Computed values

thermal ALD of Rh on Rh(100) using CpRh(butadiene) followed by NH<sub>3</sub>, doses: 10 Pa for 2 s then 100 Pa for 10 s, with 5 s purges by a mean-field microkinetic model on rev-vdW-DF2 (worse than guessing on published processes) (remark: this model missed its lab check; the precursor already loosens a ligand as it lands; the model has no sink for the precursor's carbon, so any that stays limits growth; saturation is unsure, as dense layers rebuild the surface; no growth of Rh, with solid C favoured; that may be false, as this functional puts deposition too far uphill) → net areal density of Rh atoms added per cycle at 100 °C 0.00 atoms/nm², net areal density of Rh atoms added per cycle at 200 °C 0.00 atoms/nm², net areal density of Rh atoms added per cycle at 300 °C 0.00 atoms/nm², net areal density of Rh atoms added per cycle at 400 °C 0.061 atoms/nm²